Calculated properties

| Crystal | System | Theory | Remark | Average bond length for the stretching mode [Å] |
|---|---|---|---|---|
| α-cristobalite SiO2(101) with 4.9 single silanols per nm² | band of the O-H stretch of OH bonded to Si (2 modes per cell) at the reacting site before the step Hf-O-H* + ZrCl4 → Hf-O-ZrCl3* + HCl (earlier: HfCl4 binds at O-H and loses Cl as HCl, then H2O replaces the grafted group's Cl with OH, releasing HCl (three times)), 1.6 nm² cell | rev-vdW-DF2 | - | 0.975 |
| Si(001)-(2×1) surface terminated with hydrogen except at the reaction site | band of the symmetric B-H stretch of BH2 bonded to Ge and Si (one mode per cell) at the reacting site after the step B2H6(g) → BH3* + BH3(g) (at the two atoms of one dimer (bare Si and bare Ge)), in-plane cell area of 2.4 nm² | rev-vdW-DF2 | the product may have lower forms | 1.203 |